| Formula | Method | G<sub>Hill</sub> [GPa] | Aggregate Young's modulus Y (VRH) [GPa] | Elastic stiffness coefficient c<sub>11</sub> [GPa] | Elastic stiffness coefficient c<sub>12</sub> [GPa] | Elastic stiffness coefficient c<sub>44</sub> [GPa] | Poisson's ratio ν<sub>H</sub> in the Hill approximation |
|---|---|---|---|---|---|---|---|
| AuCu3-type ScIn<sub>3</sub> | PET-OMAD-S (machine-learned potential) | 26.52 | 69.77 | 95.53 | 46.62 | 28.00 | 0.315 |